DFT results

| compound | space group | method | remark | highest zone-center phonon [cm⁻¹] |
|---|---|---|---|---|
| CaZnPH | R-3m | PET-OMAD-S (machine-learned potential) | without LO-TO splitting | 1256 |
| Pb4SSe2Te | R3m | DFT-PBEsol | without LO-TO splitting | 195 |